First-principles data

r²SCAN+rVV10 predicts that cubic ScSe(100) on top of cubic Rb2S(111) (remark: this method failed a lab check: work of separation) has a W_sep of 0.218 J m-2.
r²SCAN+rVV10 gives P42/mnm MgF2(100) on Pmn21 Te2SO7(010), fit 3 a W_sep of 0.300 J m-2, a shortest nearest-neighbor distance across the interface of 2.12 angstrom and a potential step due to the interface dipole of 0.972 eV.
r²SCAN+rVV10 gives monoclinic Ta2Te3(20-1) on top of cubic ZnS(100) (remark: this method failed a lab check: work of separation) a W_sep of 0.296 J m-2.
r²SCAN+rVV10 predicts that P4132 Ta3Al2C(110) on P42/mnm SnO2(110) (remark: this method failed a lab check: work of separation) has a W_sep of 2.83 J m-2.
r²SCAN+rVV10 gives cubic PbS(110) on top of tetragonal Bi2O2Se(103) a W_sep of 0.684 J m-2, a shortest nearest-neighbor distance across the interface of 2.34 angstrom and a potential step due to the interface dipole of -0.128 eV.
r²SCAN+rVV10 predicts that cubic NaBr(100) on top of trigonal Nd2O2Se(0001) has a W_sep of 0.333 J m-2, a shortest nearest-neighbor distance across the interface of 2.61 angstrom and a potential step due to the interface dipole of -0.0979 eV.
r²SCAN+rVV10 predicts that tetragonal In(101) on top of cubic VFeSb(110) (remark: this method failed a lab check: work of separation) has a W_sep of 1.87 J m-2.
r²SCAN+rVV10 predicts that Mo(110) on an Al-terminated LiAlO2(101) (γ-LiAlO2 structure) substrate (remark: this method failed a lab check: a work of adhesion's change between two substrates) has a W_sep of 2.14 J m-2, a W_adh (upper limit 2 × metal surface energy) of 2.14 J m-2 and a Young's contact angle of 111 degrees.
r²SCAN+rVV10 predicts that Fm-3m NaCl(100) on Fd-3m Ge(110), fit 2 has a W_sep of 0.226 J m-2, a shortest nearest-neighbor distance across the interface of 3.04 angstrom and a potential step due to the interface dipole of -0.342 eV.
r²SCAN+rVV10 predicts that cubic KCl(100) on top of cubic LiI(100), lattice match 2 has a W_sep of 0.185 J m-2, a shortest nearest-neighbor distance across the interface of 2.41 angstrom and a potential step due to the interface dipole of -0.386 eV.
r²SCAN+rVV10 predicts that cubic MgO(100) on top of cubic InAs(110), lattice match 2 has a W_sep of 0.288 J m-2, a shortest nearest-neighbor distance across the interface of 3.05 angstrom and a potential step due to the interface dipole of -0.228 eV.
r²SCAN+rVV10 gives cubic RhSi(110) on top of cubic ZnS(110) (remark: this method failed a lab check: work of separation) a W_sep of 0.817 J m-2.
r²SCAN+rVV10 gives Pbcn Mo2C(010) on Pnma NiGe(001) a W_sep of 3.35 J m-2, a shortest nearest-neighbor distance across the interface of 1.96 angstrom and a Φ(Mo2C) − Φ(NiGe) of -0.318 eV.
r²SCAN+rVV10 gives cubic LiZn(111) on top of cubic CdF2(110), lattice match 2 (remark: this method failed a lab check: work of separation) a W_sep of 1.88 J m-2.
r²SCAN+rVV10 gives cubic TiW(100) [bcc (100)] on top of tetragonal ZnSb2O6(100) (remark: this method failed a lab check: work of separation) a W_sep of 4.38 J m-2.
r²SCAN+rVV10 predicts that tetragonal WO3(001) on top of orthorhombic Ta3N5(110) has a W_sep of 0.670 J m-2, a shortest nearest-neighbor distance across the interface of 2.15 angstrom and a potential step due to the interface dipole of 0.431 eV.
r²SCAN+rVV10 predicts that tetragonal TiAl3(101) on top of hexagonal InN(0001)A (remark: this method failed a lab check: work of separation) has a W_sep of 3.15 J m-2.
r²SCAN+rVV10 gives Im-3m K(110) on Cmcm ZrSi2(021), fit 4 a W_sep of 1.01 J m-2, a shortest nearest-neighbor distance across the interface of 3.23 angstrom and a Φ(K) − Φ(ZrSi2) of -2.52 eV.
r²SCAN+rVV10 predicts that hexagonal PbI2(0001) [4H polytype] on top of hexagonal MoTe2(0001) has a W_sep of 0.205 J m-2, a shortest nearest-neighbor distance across the interface of 3.88 angstrom and a potential step due to the interface dipole of -0.0349 eV.
r²SCAN+rVV10 gives cubic Ni(111) on top of hexagonal GaN(0001)B, lattice match 2 (remark: this method failed a lab check: work of separation) a W_sep of 2.92 J m-2.
r²SCAN+rVV10 predicts that hexagonal BN(0001) on top of orthorhombic ZnCl2(010) has a W_sep of 0.210 J m-2, a shortest nearest-neighbor distance across the interface of 3.25 angstrom and a potential step due to the interface dipole of -0.215 eV.
r²SCAN+rVV10 gives tetragonal LuPO4(100) on top of tetragonal YPO4(100) a W_sep of 1.98 J m-2, a shortest nearest-neighbor distance across the interface of 2.23 angstrom and a potential step due to the interface dipole of 0.295 eV.
r²SCAN+rVV10 gives orthorhombic YGe(001) on top of hexagonal AlN(10-10) (remark: this method failed a lab check: work of separation) a W_sep of 1.80 J m-2.
r²SCAN+rVV10 gives cubic NaF(100) on top of hexagonal LiO(10-10), lattice match 3 a W_sep of 0.561 J m-2, a shortest nearest-neighbor distance across the interface of 1.79 angstrom and a potential step due to the interface dipole of 0.211 eV.
r²SCAN+rVV10 gives Fm-3m RbCl(100) on I-42m Zr3GeO8(001) a W_sep of 0.334 J m-2, a shortest nearest-neighbor distance across the interface of 2.74 angstrom and a potential step due to the interface dipole of -1.49 eV.
r²SCAN+rVV10 predicts that tetragonal HfO2(001) on top of hexagonal BN(0001) has a W_sep of 0.329 J m-2, a shortest nearest-neighbor distance across the interface of 2.92 angstrom and a potential step due to the interface dipole of 0.143 eV.
r²SCAN+rVV10 gives trigonal MgCl2(0001) on top of orthorhombic GeSe(100) a W_sep of 0.216 J m-2, a shortest nearest-neighbor distance across the interface of 3.51 angstrom and a potential step due to the interface dipole of -0.0997 eV.
r²SCAN+rVV10 gives cubic BaMoO3(111) on top of hexagonal Hf(0001) a W_sep of 3.42 J m-2, a shortest nearest-neighbor distance across the interface of 2.12 angstrom and a Φ(BaMoO3) − Φ(Hf) of -0.459 eV.
r²SCAN+rVV10 predicts that hexagonal MnSb(10-10) on top of cubic CaS(100) (remark: this method failed a lab check: work of separation) has a W_sep of 0.275 J m-2.
r²SCAN+rVV10 gives TiO2(112) [I41/amd] on top of cubic FeS2(100) a W_sep of 1.79 J m-2, a shortest nearest-neighbor distance across the interface of 1.98 angstrom and a potential step due to the interface dipole of 0.380 eV.
r²SCAN+rVV10 predicts that cubic Pt(110) on top of orthorhombic BaCl2(001) (remark: this method failed a lab check: work of separation) has a W_sep of 0.954 J m-2.
r²SCAN+rVV10 predicts that orthorhombic Pd3S(001) on top of cubic ZnS(110) (remark: this method failed a lab check: work of separation) has a W_sep of 1.14 J m-2.